Experiment gives GeO2 (rutile, P42/mnm) a band gap of 4.68 eV. With DD-RSH-CAM with spin-orbit coupling, we obtain for germanium oxide (GeO2) (C2/m) a theoretical band gap E_g of 7.60 eV.
Calculations on Ho3Mn6Fe7B2 (P6/mmm) with r2SCAN meta-GGA yield a formation enthalpy of -0.07 eV per atom.
With DFT (PBEsol), we obtain for hafnium zirconium nitride (Hf4Zr3N) (P6_322) a V/N of 19.7 Å³ per atom.
With r²SCAN+U+rVV10, we obtain for bismuth cobalt manganese oxide (BiCoMn2O6) (Pmc2_1) a V/N of 11.0 Å³ per atom.
Calculations on MgZnSnSiAs4 (I-4) with r²SCAN+rVV10 yield a magnetic moment per atom of 0.00 Bohr magnetons per atom.
Calculations on barium antimonate (BaSb2O6) (P-31m) with HSE06 hybrid DFT yield a theoretical band gap E_g of 4.83 eV.
With r²SCAN, by a search for non-collinear orders, we obtain for Mn3Si (P63/mmc) a total magnetization from a noncollinear calculation of 0.00 μB per formula unit.
With r²SCAN+U, we obtain for ferrous oxide (FeO) (P4_2/mmc) a theoretical band gap E_g of 1.35 eV.
With r2SCAN meta-GGA, we obtain for copper gallium silicide (CuGa2Si2) (R-3m) a magnetic moment per atom of 0.00 Bohr magnetons per atom.
Calculations on cobalt difluoride (CoF2) (P-31m) with HSE06 hybrid DFT yield a theoretical band gap E_g of 4.98 eV.
With r2SCAN meta-GGA, we obtain for chromium hafnium telluride (Cr4HfTe5) (P-6m2) a theoretical band gap E_g of 0.00 eV.
With r2SCAN meta-GGA, we obtain for the (10-11) surface of PrGaAl (P-6m2) an E_surf of 1.12 J/m^2.
Calculations on titanium tin oxide (TiSnO2) (P2/m) with r²SCAN+U+rVV10 yield a formation enthalpy of -2.41 eV per atom.
With r2SCAN meta-GGA, we obtain for barium zinc nitride (Ba3Zn3N4) (P-1) a mass per unit volume of 5.30 g/cm3, an energy relative to competing phases of 27 meV per atom, an atomization energy per atom of 3.49 eV per atom and a DOS at the Fermi level of 0.31 per eV per atom.
Calculations on aluminum tantalum oxide (Al2TaO5) (P-1) with r2SCAN meta-GGA yield a theoretical smallest valence-to-conduction band separation at the same k-point of 0.91 eV.
With r²SCAN+DMFT at 600 K with a fixed double counting, paramagnetic, we obtain for AcThFe4Ge4 (C2/m) (double counting: fixed, bands: r2scan, kelvin: 600) a charge gap of the paramagnetic DMFT solution of 0.0 eV, a largest long-lived local moment along one axis in paramagnetic DMFT of 0.83 μ_B and a maximum root-mean-square z component of the instantaneous local moment in DMFT of 1.99 μ_B.